At the SevenNet-l3i5 (machine-learned potential) level, Cd<sub>3</sub>Zn<sub>4</sub>Se<sub>7</sub> [No. 160] shows an E<sub>form</sub> of -0.66 eV/atom. In experiments on GaPO4 (trigonal, P3121), the formation enthalpy is -1413 kJ/mol. At the HSE06 hybrid DFT level, GaPO4 [I-4] shows an E<sub>form</sub> of -2.31 eV/atom. According to DFT (PBEsol), Mg<sub>3</sub>HfZr<sub>2</sub>Ir<sub>3</sub>In<sub>3</sub> [No. 44] has an E<sub>form</sub> of -0.48 eV/atom. At the MS1 level, Cu<sub>2</sub>SO [No. 69] shows an E<sub>form</sub> of -0.25 eV/atom. At the SevenNet-0 (machine-learned potential) level, ordered Ga<sub>0.5</sub>In<sub>0.5</sub>S<sub>0.5</sub>Se<sub>0.5</sub> [No. 160] shows an E<sub>form</sub> of -0.38 eV/atom. At the OFR2 level, Mo<sub>2</sub>PtS<sub>6</sub> [No. 12] (remark: doubtful: it includes the strain energy of another functional's geometry) shows an E<sub>form</sub> of -0.67 eV/atom. At the HSE06 hybrid DFT level, BaSr3H4As4 [Imm2] shows an E<sub>form</sub> of -0.74 eV/atom. According to r²SCAN+rVV10, ordered ZrS<sub>0.5</sub>Se<sub>0.5</sub>Te [No. 160] (remark: doubtful: it includes the strain energy of another functional's geometry) has an E<sub>form</sub> of -1.24 eV/atom. According to HSE06 hybrid DFT, K<sub>2</sub>InCl<sub>5</sub> [No. 5] has an E<sub>form</sub> of -1.69 eV/atom. At the RPA@r²SCAN level, TiTaCr4 [F-43m] shows an E<sub>form</sub> of -0.13 eV/atom. At the PET-MAD-S 1.6 (machine-learned potential) level, Ag<sub>2</sub>ZnHfTe<sub>4</sub> [No. 121] shows an E<sub>form</sub> of -0.43 eV/atom. At the DFT (PBEsol) level, MgTiAu<sub>2</sub>Si<sub>2</sub> [No. 187] shows an E<sub>form</sub> of -0.51 eV/atom. At the r²SCAN+D3(BJ) level, BaSrZnGe [No. 160] (remark: doubtful: it includes the strain energy of another functional's geometry) shows an E<sub>form</sub> of -0.45 eV/atom. At the DFT (PBEsol) level, ZrIr<sub>5</sub>P [No. 123] shows an E<sub>form</sub> of -0.60 eV/atom. According to r²SCAN+SOC, Ta<sub>2</sub>W<sub>3</sub>C<sub>2</sub>N<sub>3</sub> [No. 156] has an E<sub>form</sub> of -0.58 eV/atom. At the PET-OMat-S (machine-learned potential) level, SrCa<sub>2</sub>Zr<sub>3</sub>N<sub>6</sub> [No. 12] shows an E<sub>form</sub> of -1.51 eV/atom.